DFT results

With optB88-vdW//rev-vdW-DF2, we obtain for the reaction Zr(MeCp)2* + H* → Zr(MeCp)* + MeCpH* on Al-terminated D023-ZrAl3(110) (MeCpH: 1-methylcyclopentadiene) (remark: this method puts whole depositions too far uphill) a surface reaction energy ΔE, each adsorbate in its own cell of -0.16 eV.